At the N12 level, Ti4P5 (space group I4/m) shows a density of electronic states g(E) within roughly 0.2 eV on either side of the Fermi level of 0.411 states/eV per atom.
According to DFT (PBEsol), TiNiCu2 (space group P21/m) (-1% biaxial strain in the (001) plane) has a density of electronic states g(E) within roughly 0.2 eV on either side of the Fermi level of 0.686 states/eV per atom, an elastic strain energy of 2.334 meV per atom and an average in-plane stress (tensile positive) of -3.021 GPa.
At the HSE06 hybrid DFT level, Na3CrH6 (space group C2/m) (biaxial ε_∥ = -0.5%, (001) plane) shows an average volume per atom of 11.2 A^3/atom.
According to PET-OMat-S (machine-learned potential), Hf4TiNbN6 (space group P3m1) (remark: without LO-TO splitting) has a highest-frequency Γ mode without LO–TO splitting of 540 cm⁻¹.
At the DFT (PBEsol) level, Ca8Li6AlCd (space group Cmmm) shows a formation enthalpy of -0.08 eV/atom.
According to HSE06 hybrid DFT, HfZr3Co4Pd4In4 (space group P-43m) (at the lattice parameters of HfZr3Co4Ni4In4) has a density of electronic states g(E) within roughly 0.4 eV on either side of the Fermi level of 0.190 states/eV per atom, a DOS spin polarization near E_F of 50.30 % and a largest atomic spin magnetic moment of 1.864 μB.
According to PET-OMat-S (machine-learned potential), CdSnCl6 (space group R-3) (remark: without LO-TO splitting) has a highest-frequency Γ mode without LO–TO splitting of 286 cm⁻¹.
According to r2SCAN meta-GGA, RhCo4NiGa2 (space group R-3m) has a magnetic moment per atom of 0.95 Bohr magnetons per atom.
At the PET-OMAD-S (machine-learned potential) level, Ba5Ga5Sn (space group P-6m2) shows an average volume per atom of 29.9 A^3/atom.
At the DFT (PBEsol) level, Pd5Al (space group P4/mmm) shows an average volume per atom of 14.3 A^3/atom.
According to DFT-LDA, AgScInAl (space group Pmmm) (uniaxial strain ε = -0.75% along [010]) has a density of electronic states g(E) within roughly 0.2 eV on either side of the Fermi level of 0.541 states/eV per atom and an avg. Fermi velocity v_F of 6.040 10⁵ m/s.
At the evGW0@PBEsol level, BaSrAg2O8 (space group P1) shows a calculated bandgap energy of 2.18 eV.